DFT results

[DFT-LDA] ordered Sc0.5Al0.5N [#8]: mean distance d_avg of the 4 nearest atoms from the Al site = 1.987 Å
[DFT (PBE)] ordered Ge0.625Si0.375 [#25] (remark: doubtful: it includes the strain energy of another functional's geometry): E_form = 0.0 eV/atom